crystal & system & functional & remark & result \\
\hline
H-terminated Si(110) except at the reaction site & reaction Al(CH3)3(g) → Al(CH3)2* + CH3* (dissociative adsorption) at two bonded surface atoms (bare Si and bare Si), surface cell area 1.25 nm² & r2SCAN+rVV10 & the saddle may be that of another motion & zero-point energy correction to the activation energy from the adsorbed state -0.01 eV; ZPE correction to the transition state energy, referenced to the separated reactants -0.02 eV \\
bare Pt(111) & one impact of a neutral 6.8 eV Xe atom, incident at 45° from the normal, on a line that passes 0.88 Å from Pt at the top and 1.29 Å from Pt at the top, slab at 0 K, depths below the host's highest atom, negative above it & r2SCAN molecular dynamics & one trajectory, not a mean & net potential-energy increase ΔE$_{p}$ after 1.3 fs -0.07 eV; net potential-energy increase ΔE$_{p}$ after 24 fs -0.11 eV; net potential-energy increase ΔE$_{p}$ after 44.4 fs -0.11 eV; net potential-energy increase ΔE$_{p}$ after 64.8 fs 0.06 eV; net potential-energy increase ΔE$_{p}$ after 85.8 fs 0.62 eV; net potential-energy increase ΔE$_{p}$ after 108.5 fs 2.34 eV \\
tetragonal P42/nmc phase of HfO$_{2}$ in which aluminum replaces 6.25% of the cations, filling consecutive cation planes normal to the polar phase's b axis one at a time, and 1.56% of the oxygen atoms are removed for charge balance & unstrained Hf$_{30}$Al$_{2}$O$_{63}$ supercell & r2SCAN+rVV10 & - & mean Bader charge on Al atoms 2.57 e; mean Bader charge on Hf atoms 2.74 e; mean Bader charge on O atoms -1.39 e \\
amorphous InGaZnO_x (In/Ga/Zn molar ratio 1/2/1) & Ga atom (bonded to 4 O; 3.48 Å from the defect) at interstitial H (charge -1; as H on metal; nearest metals Zn at 1.5 Å, Ga at 2.1 Å, In at 3.3 Å, Zn at 3.4 Å and Ga at 3.5 Å) & r²SCAN & not checked against measurements; a learned potential made the glass; usually not the lowest form at this charge; includes a lasting rearrangement of the glass; without the cell's charged background, about 0.2 eV higher per unit of positive charge; with the core hole its sign may differ & initial-state ΔBE(Ga 1s) vs. the Ga mean in the defect-free film 0.46 eV; defect-induced initial-state shift in the Ga 1s binding energy of the same atom 0.23 eV \\
melt-quenched amorphous InGaZnO$_{4}$ (quench rate 270 K/ps) & O atom (bonded to 1 In, 1 Ga and 2 Zn; 3.77 Å from the defect) at an O vacancy holding one H (charge -1; as H on metal; the missing O was bonded to 2 In and 2 Ga; nearest metals Ga at 1.8 Å, Ga at 2.3 Å, In at 2.5 Å, Zn at 3.4 Å and In at 3.5 Å) & LAK on r2SCAN geometries & such values missed their lab check; a learned potential made the glass; the structure isn't a minimum in HSE06; it may ionize in a larger cell; metals trap two of the electrons, and in HSE06 such forms are almost never as stable as charge +1; includes a lasting rearrangement of the glass; the sign means little, as η is near 1 & ¹⁷O NMR quadrupolar coupling parameter C_Q 2.07 MHz \\
H-transfer step from adsorbed CH$_{2}$CH to the Cu(111) surface, CH$_{2}$CH* → CH$_{2}$C* + H* & - & optB88-vdW//rev-vdW-DF2 & the same calculation in rev-vdW-DF2 missed its lab check & activation energy (E$_{a}$) relative to the adsorbed reactant state 1.01 eV \\
β-Si3N4(0001) with 6.0 NH2 and 6.0 NH per nm² & band of the antisymmetric C-H stretch of CH3 bonded to N (2 modes per cell) at the reacting site after the step N-H* + SiMe3(NMe2) → N-SiMe2(NMe2)* + CH4, 1.5 nm² cell & r2SCAN+rVV10 & not checked against measurements; the product may have lower forms & IR band intensity per simulation cell (electric field along the surface normal) 5.3 km/mol \\
reaction Mo((CH3)3CNH)(NH)* → Mo((CH3)3CN)(NH)* + H* on Mo/N-terminated β-Mo2N(001) & - & r2SCAN+rVV10//rev-vdW-DF2 & the same calculation in rev-vdW-DF2 missed its lab check; the barrier may be too low, as DFT didn't follow the whole path & activation energy (E$_{a}$) relative to the adsorbed reactant state 0.81 eV \\
nonpolar layered hexagonal Al$_{0.67}$Sc$_{0.33}$N with its layers held flat and calcium substituting for 2.08% of the cations and oxygen for 2.08% of the anions & σ = 0, single SQS configuration, Al$_{31}$Sc$_{16}$CaN$_{47}$O & HSE06 on r2SCAN+rVV10 geometries & this method missed its lab check & calculated bandgap (counting any defect levels) 2.80 eV \\
one Zn atom on free-standing graphene with a divacancy whose 4 rim atoms each carry one H & - & rev-vdW-DF2 on r2SCAN+rVV10 geometries & not checked against measurements & ΔE‡ for passage through the sheet, relative to the landing site 2.88 eV \\
H adatom on clean Cu$_{2}$O(111) & coverage of 0.81 × 10¹⁴ cm⁻² & RPBE-D3//r2SCAN+rVV10 & not checked against measurements; distant slab atoms move, so it may depend on the cell's size; the surface is metastable, as it has a lower form & ΔE$_{ads}$ (negative means binding) -2.21 eV; adsorption energy relative to ½ H$_{2}$ 0.08 eV \\
bilayer of WSSe (S-W-Se from the bottom) midway between AbA BaB and AbA CbC stacking & sites labeled bottom to top, uppercase for anions and lowercase for cations & HSE06-D3(BJ) on r2SCAN+rVV10 geometries & not checked against measurements; sensitive to the layer spacing, which this method didn't relax & relative stacking energy (AbA BaB set to zero) 36.86 meV per unit cell \\